ScGaBr6 in Fm-3m by r²SCAN (remark: doubtful) → electron effective mass 0.25 m_0